| Crystal | Space group | System | Functional | Result |
|---|---|---|---|---|
| Ga3AsTeSe2 | Cm, monoclinic | n-type carriers | HSE06+SOC | highest power factor over relaxation time (with a coefficient of at least 100 microvolt per K, 300 K) 1.5 ×10¹⁰ W/(m K² s); highest power factor over relaxation time (with a coefficient of at least 100 microvolt per K, 600 K) 4.5 ×10¹⁰ W/(m K² s); highest power factor over relaxation time (with a coefficient of at least 100 microvolt per K, 900 K) 17 ×10¹⁰ W/(m K² s) |
| Sc2SeS2 | Immm, orthorhombic | p-type transport | HSE06+SOC | highest power factor over relaxation time (300 K) 11 ×10¹⁰ W/(m K² s); highest power factor over relaxation time (600 K) 33 ×10¹⁰ W/(m K² s); highest power factor over relaxation time (900 K) 54 ×10¹⁰ W/(m K² s) |